1. excess Co atom in non-crystalline La<sub>2</sub>O<sub>3</sub>, q = +1, E<sub>F</sub> = E<sub>g</sub>/2 above the VBM, average of the lowest-energy sites of all cells: DD-PBE0 on r2SCAN geometries (remark: not checked against measurements; a learned potential made the glass; the glass settled further in some cells; this method may prefer other sites) solution energy relative to a free Co atom -3.96 eV
2. ZrB<sub>2</sub> [P6/mmm], substitutional Ir impurity at the Zr site (Ir<sub>Zr</sub>), chemical-potential range limited by precipitation of the pure elements or by vacancies forming spontaneously, without other compounds as competing phases: optB86b-vdW on r2SCAN geometries (remark: not checked against measurements; may not be converged with the cell's size) solution energy of Ir under Zr-rich conditions, relative to bulk Ir 5.42 eV, solution energy of Ir under B-rich conditions, relative to bulk Ir 2.26 eV